DFT (r2SCAN) predicts that LaRu₂PN (Cmcm) has a resistivity rise at 300 K of 0.38 % per K, a resistivity at 77 K of 10 μΩ cm, a resistivity of 8nm wire along best of three axes at 300 K of 64 μΩ cm, a current weighted mean free path at 300 K of 2.4 nm, a Drude lifetime at 300 K of 5.2 fs and an electronic thermal conductivity by Wiedemann Franz at 300 K of 11 W/(m K).